Calculated properties

When an In atom (neighbours O at 2.04, 2.09, 2.13, 2.19 and 2.22 Å; nearest metal Ga at 2.95 Å; 4.76 Å from the defect) at an O vacancy (charge +1; the missing O was bonded to 3 In; nearest metals In at 2.2 Å, In at 2.3 Å, In at 3.0 Å, Zn at 3.2 Å and In at 3.7 Å) in amorphous InGaZnO4 with a low mass density of 4.75 g cm⁻³ is calculated with LAK on r²SCAN geometries (remark: a learned potential made the glass; this form is never the stable one in HSE06), the s-channel spin population in the atom's projector augmented-wave sphere is 0.006 electrons, the atomic p spin population (PAW sphere) is 0.002 electrons and the d spin density integrated over the atom's PAW sphere is 0.000 electrons.